Computed values

K₂Li₃GaO₄ (P2₁/c), (001) biaxial strain, ε = -1.6% by GGA-PBE -> strain energy 2.598 meV per atom, mean biaxial stress (tension positive) -1.855 GPa
HgZnSSe (P3m1), -1% biaxial strain in the (11-20) plane by vdW-DF-C09 -> strain energy 0.954 meV per atom, mean biaxial stress (tension positive) -0.602 GPa
LiCuBr₂, nanosheet, -1% in-plane uniaxial strain perpendicular to the shortest lattice vector by GGA-PBE -> strain energy 0.259 meV per atom, uniaxial stress (tension positive) -0.162 N/m
In6PAs4Sb (Pm), -1% biaxial strain in the (001) plane by r²SCAN -> strain energy 2.219 meV per atom, mean biaxial stress (tension positive) -1.220 GPa
Na₂LiCo₃O₆ (C2/m), under biaxial strain of +3% in the (001) plane, other dimensions fixed by PET-OMat-S (machine-learned potential) -> strain energy 15.75 meV per atom, mean biaxial stress (tension positive) 8.513 GPa
famatinite (Cu₃SbS₄), under biaxial strain of +2% in the (001) plane, other dimensions fixed by PET-OMAD-S (machine-learned potential) -> strain energy 7.318 meV per atom, mean biaxial stress (tension positive) 2.970 GPa
AlGaZnO₄ (R3m), [112̄0] axis strained uniaxially by +1.5% by PET-OMat-S (machine-learned potential) -> strain energy 0.980 meV per atom, longitudinal stress in uniaxial tension (+) or compression (−) 1.964 GPa
zirconium mononitride (P6₃/mmc), under biaxial strain of -4.5% in the (0001) plane, other dimensions fixed by PET-OMat-S (machine-learned potential) -> strain energy 97.21 meV per atom, mean biaxial stress (tension positive) -31.14 GPa
ZrPtS₄ (P2/m), (100) biaxial strain, ε = +1.6% by PBE+D3(BJ)-ATM -> strain energy 4.320 meV per atom, mean biaxial stress (tension positive) 2.131 GPa
InGaAl₂O₆ (R3), [112̄0] axis strained uniaxially by -1.5% by GGA-PBEsol -> strain energy 2.202 meV per atom, longitudinal stress in uniaxial tension (+) or compression (−) -4.601 GPa
In₃GaSe₄, nanosheet, +1% in-plane biaxial strain by PET-MAD-S 1.6+D3(BJ) (machine-learned potential) -> strain energy 1.584 meV per atom, average in-plane stress σ_2D (+ tensile, − compressive) 0.735 N/m
Ag₂NiGeO₄ (Pmm2), (001) biaxial strain, ε = +2% by PET-OMat-S (machine-learned potential) (remark: doubtful: it relaxed to a cell whose proportions differ from the given one's by over 8%) -> strain energy 6.447 meV per atom, mean biaxial stress (tension positive) 4.277 GPa